non-crystalline In–Ga–Zn oxide with [In]:[Ga]:[Zn] = 2:1:2, O atom (bonded to 3 In and 1 Ga; 2.74 Å from the defect) at interstitial H (charge -1; as H on metal; nearest metals In at 1.8 Å, In at 2.0 Å, In at 3.0 Å, Ga at 3.0 Å and Zn at 3.2 Å)
functional: HSE06 on r2SCAN geometries
remark: such values missed their lab check; a learned potential made the glass; usually not the lowest form at this charge
C_Q (e²qQ/h) of ¹⁷O: -2.63 MHz

alpha-quartz SiO2 in P3221, B on Si's site next to P on Si's site, charge 0, atom: O with 1 P at 1.46 Å, 1.5 Å from the defect
functional: PBEsol ΔSCF on r2SCAN geometries
remark: such values missed their lab check
binding-energy shift of the O 1s photoemission peak from its position in the defect-free material: -1.29 eV